DFT results

At the r2SCAN meta-GGA level, the tetragonal Ti5In2Sb (100) surface (space group I4/mmm) (film 10.4 angstroms in thickness) shows a theoretical band gap E_g of 0.00 eV.